| Formula | Space group | Case | Method | Remark | Result |
|---|---|---|---|---|---|
| bixbyite yttrium sesquioxide | - | Bi_{Y} defect, Y site with 6 O ligands, mean bond length 2.28 Å, net spin moment 1 μB when the charge is -1 and 0 μB when it is -2, metastable geometry at charge -2 | HISS | one charge is never the lowest (negative U); such values missed their lab check | E_opt (vertical), electron photoionization to the conduction band from charge -2 2.53 eV |
| hafnium zirconate (HfZrO4) | Pc | O_{i} defect, net magnetization 0 μB (q = +2), 1 μB (q = +1), metastable geometry for q = +1 | DD-r²SCAN | one charge is never the lowest (negative U); the host also self-traps holes; such values missed their lab check | vertical photoionization energy for hole emission from charge state +2 5.58 eV |
| monoclinic hafnium(IV) oxide | P21/c | Al_{Hf}-Al_{Hf}, net magnetization 1 μB (q = -1), 0 μB (q = -2), metastable geometry for q = -1 | DD-r²SCAN | one charge is never the lowest (negative U); the host also self-traps holes; such values missed their lab check | vertical photoionization energy for hole emission from charge state -1 3.08 eV |
| alpha-Al2O3 | R-3c | Si on Al's site, net spin 0 μB at charge -1 and 1 μB at charge -2 | DD-r²SCAN | it has rearranged away from the named sites; such values missed their lab check | E_opt (vertical), electron photoionization to the conduction band from charge -2 3.82 eV; vertical PL energy, valence band hole captured by the defect at q = -2 6.33 eV |
| orthorhombic disilicon dinitride oxide (Si2N2O) | Cmc21 | vanadium substituting for silicon, total magnetic moment 2 μB for q = -1 and 3 μB for q = -2 | DD-r²SCAN | such values missed their lab check | E_opt (vertical), electron photoionization to the conduction band from charge -2 2.30 eV; vertical PL energy, valence band hole captured by the defect at q = -2 5.74 eV |
| monoclinic ZrO2 | P21/c | Cl on O's site, on the O site with 3 Zr neighbours at a mean 2.09 Å, net spin 1 μB at charge +2 and 0 μB at charge +1 | HSE | one charge is never the lowest (negative U); the host also self-traps holes; such energies were too low in their lab check | vertical photoionization energy for hole emission from charge state +2 1.83 eV |
| cubic magnesium monoxide (MgO) | Fm-3m | O_{i} defect, total magnetic moment 0 μB for q = 0 and 1 μB for q = -1 | DD-r²SCAN | a lower electronic state was found; one charge is never the lowest (negative U); such values missed their lab check | E_opt (vertical), electron photoionization to the conduction band from charge -1 5.81 eV; vertical PL energy, valence band hole captured by the defect at q = -1 2.81 eV |
| beta-gallium sesquioxide | C2/m | Co_{Ga} defect, Ga site with 6 O ligands, mean bond length 2.00 Å, net spin moment 0 μB when the charge is 0 and 1 μB when it is -1, metastable geometry at charge -1 | r²SCAN | the spin is unsure; a lower electronic state was found; such energies were too low in their lab check | E_opt (vertical), electron photoionization to the conduction band from charge -1 1.33 eV |
| beta-trisilicon tetranitride | - | B_{Si}-Si_{N}, N site with 3 Si ligands, mean bond length 1.73 Å, net spin moment 1 μB when the charge is -1 and 0 μB when it is -2, metastable geometry at charge -2 | r²SCAN | one charge is never the lowest (negative U); the same atoms are lower as another defect; such energies were too low in their lab check | E_opt (vertical), electron photoionization to the conduction band from charge -2 1.30 eV; vertical PL energy, valence band hole captured by the defect at q = -2 3.69 eV |
| 4H-carborundum | - | C_{Si}-F_{i}, Si_h site, net magnetic moment 1 μB at q = 0 and 0 μB at q = -1, not the lowest-energy form but a metastable one at q = -1 | DD-r²SCAN | one charge is never the lowest (negative U); the pair isn't bound at some charges; such values missed their lab check | E_opt (vertical), electron photoionization to the conduction band from charge -1 1.53 eV; vertical PL energy, valence band hole captured by the defect at q = -1 1.97 eV |
| bixbyite In2O3 | Ia-3 | Ti on In's site next to a vacancy of O, on the In site with 6 O neighbours at a mean 2.19 Å, net spin 1 μB at charge +2 and 0 μB at charge +1, in a metastable form at charge +1 | DD-r²SCAN | a lower state was found; one charge is never the lowest (negative U); the pair isn't bound at some charges; such values missed their lab check | E_opt (vertical), electron photoionization to the conduction band from charge +1 1.14 eV |
| zinc-blende gallium monoarsenide | - | Si_{As}-V_{Ga}, total magnetic moment 0 μB for q = -2 and 1 μB for q = -3 | HSE | the pair isn't bound at some charges; such energies were too low in their lab check | E_opt (vertical), electron photoionization to the conduction band from charge -3 0.34 eV; vertical PL energy, valence band hole captured by the defect at q = -3 1.01 eV; vertical photoionization energy for hole emission from charge state -2 1.32 eV |
| hexagonal La2O3 | P-3m1 | C on La's site, net spin 1 μB at charge +2 and 0 μB at charge +1 | HSE | the same atoms are lower as another defect; the host also self-traps holes; such energies were too low in their lab check | vertical photoionization energy for hole emission from charge state +2 2.17 eV |
| rutile titanium(IV) oxide | - | Fe_{Ti} defect, total magnetic moment 3 μB for q = +1 and 4 μB for q = 0 | HISS | one charge is never the lowest (negative U); the spin is unsure; depends on the cell's size; the host also self-traps holes; such values missed their lab check | vertical photoionization energy for hole emission from charge state +1 1.82 eV |
| argutite (germanium(IV) oxide) | - | Ag_{Ge} defect, total magnetic moment 2 μB for q = -1 and 1 μB for q = -2 | r²SCAN | such energies were too low in their lab check | E_opt (vertical), electron photoionization to the conduction band from charge -2 0.89 eV; vertical PL energy, valence band hole captured by the defect at q = -2 1.62 eV |
| wurtzite zinc monoxide | P63mc | C_{O} defect, total magnetic moment 0 μB for q = +4 and 1 μB for q = +3 | DD-r²SCAN | the same atoms are lower as another defect; one charge is never the lowest (negative U); an unsure charge correction; such values missed their lab check | E_opt (vertical), electron photoionization to the conduction band from charge +3 2.81 eV; vertical PL energy, valence band hole captured by the defect at q = +3 0.54 eV |